| formula | case | method | remark | In–In distance of closest approach in the simulation cell [Å] | minimum In–O distance reached in the cell [Å] | minimum In–Zn distance reached in the cell [Å] | O–O distance of closest approach in the simulation cell [Å] | minimum O–Zn distance reached in the cell [Å] | Zn–Zn distance of closest approach in the simulation cell [Å] |
|---|---|---|---|---|---|---|---|---|---|
| InGaZnO4 (indium gallium zinc oxide) | struck O lattice atom, layered, Ga/Zn ordering, b < a < c, PKA with 2 Ga and 2 Zn nearest neighbours, 182 atoms at 0 K, fired in the [0.39 -1 -0.17] direction, 62° from the closest bond, track passing 0.5 Å from the O atom 4.2 Å ahead, one simulation of a 14.3 eV kick | r2SCAN molecular dynamics | may be off, as a trajectory didn't conserve energy well | 3.18 | 1.95 | 3.28 | 1.33 | 1.64 | 2.68 |